Calculated properties

[rev-vdW-DF2//r²SCAN+rVV10] Si(100)-(2×1), NH2 + H on every dimer, non-alternating (all NH2 on the same side of the dimer row), reaction N-H* + SiH2Cl2 → N-SiH2Cl* + HCl (first ligand exchange), A = 1.18 nm² per surface cell (remark: not checked against measurements): adsorption energy before reaction, E(adsorbed) − E(separated) = -0.29 eV, reaction energy ΔE, separated reactants → separated products = 0.10 eV, E_rxn at the most stable site found (separated products vs. separated reactants) = 0.02 eV, energy change from separated reactants to products still adsorbed on the surface = -0.19 eV, desorption energy E_des (gaseous product) = 0.29 eV
[RPBE//r²SCAN+rVV10] α-cristobalite SiO2(101) with single silanols (one OH per surface Si) at 4.9 per nm², reaction O-SiH(NMe2)2* + H → O-SiH(NMe2)(NMeCH2)* + H2 (hydrogen abstraction by a radical; following O-H* + SiH(NMe2)3 → O-SiH(NMe2)2* + HNMe2; the grafted Si is bonded to one O of the surface), A = 1.63 nm² per surface cell (remark: not checked against measurements): adsorption energy before reaction, E(adsorbed) − E(separated) = 0.08 eV, reaction energy ΔE, separated reactants → separated products = -0.50 eV, E_rxn at the most stable site found (separated products vs. separated reactants) = -0.73 eV, energy change from separated reactants to products still adsorbed on the surface = -0.48 eV, desorption energy E_des (gaseous product) = -0.02 eV